First-principles data

Calculations on the point defect Rh_Al in α-Al2O3 with DD-RSH-CAM (remark: further charges may be stable) yield a transition level (+4/+3) above Ev of 0.56 eV, a transition level (+4/+3) below Ec of 9.49 eV, a triple donor level (+3/+2) above Ev of 0.98 eV, a triple donor level (+3/+2) below Ec of 9.08 eV, a double donor level (+2/+1) above Ev of 1.05 eV and a double donor level (+2/+1) below Ec of 9.00 eV.

With r2SCAN with HSE06 band edges, we obtain for Sb on Te's site in CaZr2TeO8 (Cmmm) (remark: further charges may be stable) an acceptor ionization energy (0/-1) of 0.94 eV and an acceptor level (0/-1) below Ec of 3.00 eV.

Calculations on the point defect O_Cl in C21H14BrClN2 (P-1) with r2SCAN+rVV10 with HSE06 band edges yield an acceptor ionization energy (0/-1) of 2.20 eV and an acceptor level (0/-1) below Ec of 1.82 eV.

With HSE06, we obtain for Sn on Sb's site in half-Heusler NbRuSb (F-43m) an acceptor ionization energy (0/-1) of 0.00 eV and an acceptor level (0/-1) below Ec of 1.02 eV.

With DD-RSH-CAM, we obtain for Au on Ta's site in B-Ta2O5 (C2/c) a donor level (+1/0) above Ev of 1.97 eV, a donor ionization energy (+1/0) of 3.74 eV, an acceptor ionization energy (0/-1) of 2.34 eV, an acceptor level (0/-1) below Ec of 3.36 eV, a double acceptor level (-1/-2) above Ev of 2.42 eV and a double acceptor level (-1/-2) below Ec of 3.29 eV.

With r2SCAN with HSE06 band edges, we obtain for the point defect Sn_In in SrLaInO4 (Pca2_1) (remark: further charges may be stable) a transition level (+1/-1) above Ev of 3.79 eV and a transition level (+1/-1) below Ec of 0.51 eV.

With HSE06, we obtain for the point defect Al_Zr in SrZrF6 (Cmme) an acceptor ionization energy (0/-1) of 1.88 eV and an acceptor level (0/-1) below Ec of 6.84 eV.

Calculations on the point defect Li_Sr in SrZnAsF (P4/nmm) with DD-RSH-CAM yield an acceptor ionization energy (0/-1) of 0.04 eV and an acceptor level (0/-1) below Ec of 1.92 eV.

Calculations on the point defect Ge_i in zincblende Ge0.5Si0.5 with r2SCAN with HSE06 band edges yield a transition level (+2/0) above Ev of 0.41 eV and a transition level (+2/0) below Ec of 0.69 eV.

Calculations on the Ni_i–As_Si center in Si-I with r2SCAN (remark: As_Si–Ni_i(0) is lower with its parts further apart) yield a donor level (+1/0) above Ev of 0.74 eV.

Calculations on the point defect F_S in LaBiCu2O2S2 (P4mm) (Wyckoff 1b, (x, y, z) = (0.5, 0.5, 0.83)) with r2SCAN with HSE06 band edges yield a donor level (+1/0) above Ev of 1.42 eV and a donor ionization energy (+1/0) of 0.00 eV.

With r2SCAN with HSE06 band edges, we obtain for the point defect Br_S in AgAlP2S6 (Fdd2) (Wyckoff 16b, (x, y, z) = (0.02, 0.24, 0.5)) (remark: further charges may be stable) a transition level (+1/-1) above Ev of 1.73 eV and a transition level (+1/-1) below Ec of 1.44 eV.

Calculations on Mg on Li's site in beta-Li3PO4 (Pmn21) (site 2a at 0 0.16 0) with r2SCAN with HSE06 band edges yield a donor level (+1/0) above Ev of 6.99 eV, a donor ionization energy (+1/0) of 1.02 eV, an acceptor ionization energy (0/-1) of 7.97 eV and an acceptor level (0/-1) below Ec of 0.04 eV.

With HSE06, we obtain for O vacancy in Cd(CH4N2S)2(SCN)2·2H2O (P-1) (remark: further charges may be stable) a transition level (+2/0) above Ev of 0.79 eV and a transition level (+2/0) below Ec of 3.94 eV.

Calculations on Ca on Sn's site in rutile SnO2 (P42/mnm) with HSE06 (remark: the host may rearrange around Ca_Sn(+2)) yield a double donor level (+2/+1) above Ev of 0.12 eV and a double donor level (+2/+1) below Ec of 2.73 eV.

With HSE06, we obtain for the point defect Ba_La in CaFe2O4-type BaLa2O4 (4c lattice site at (0.08, 0.25, 0.39) in reduced coordinates) (remark: further charges may be stable) a transition level (+1/-1) above Ev of 0.61 eV and a transition level (+1/-1) below Ec of 3.94 eV.

With r2SCAN+rVV10 with HSE06 band edges, we obtain for the point defect N_Te in tetradymite (Bi2Te2S) (R-3m) an acceptor ionization energy (0/-1) of 0.00 eV and an acceptor level (0/-1) below Ec of 0.78 eV.

Calculations on Ge vacancy in Sr2GeO4 (Fddd) with r2SCAN with HSE06 band edges (remark: further charges may be stable) yield a transition level (0/-2) above Ev of 3.20 eV, a transition level (0/-2) below Ec of 2.03 eV, a transition level (-3/-4) above Ev of 4.48 eV and a transition level (-3/-4) below Ec of 0.75 eV.

Calculations on the point defect C_O in scheelite-type CaSeO4 with r2SCAN with HSE06 band edges yield a donor level (+1/0) above Ev of 4.29 eV and a donor ionization energy (+1/0) of 1.49 eV.

With DD-RSH-CAM, we obtain for Tb on Ag's site in K2Ag4S3 (C2/m) (site 4i at 0.48 0 0.87) (remark: further charges may be stable; 4f levels left out) a double donor level (+2/+1) above Ev of 1.20 eV, a double donor level (+2/+1) below Ec of 0.09 eV, a donor level (+1/0) above Ev of 1.26 eV and a donor ionization energy (+1/0) of 0.02 eV.

Calculations on the point defect C_O in Sc6WO12 (R-3) (18f site at (0.02, 0.18, 0.88)) with r2SCAN with HSE06 band edges (remark: further charges may be stable) yield a transition level (+4/0) above Ev of 2.72 eV, a transition level (+4/0) below Ec of 1.94 eV, a transition level (0/-2) above Ev of 2.90 eV and a transition level (0/-2) below Ec of 1.76 eV.

Calculations on the point defect H_i in orthorhombic Sc2W3O12 with DD-RSH-CAM yield a donor level (+1/0) above Ev of 5.80 eV, a donor ionization energy (+1/0) of 2.46 eV, an acceptor ionization energy (0/-1) of 6.63 eV and an acceptor level (0/-1) below Ec of 1.62 eV.

Calculations on Cl on O's site in beta-Li3TaO4 (C2/c) (site 8f at 0.06 0.14 0.62) with HSE06 (remark: further charges may be stable) yield a transition level (+1/-1) above Ev of 4.89 eV and a transition level (+1/-1) below Ec of 1.32 eV.

With HSE06, we obtain for the point defect Va_O in tetragonal garnet CaGeO3 (16f site at (0.07, 0.33, 0.03)) (remark: further charges may be stable) a transition level (+2/0) above Ev of 2.86 eV and a transition level (+2/0) below Ec of 1.71 eV.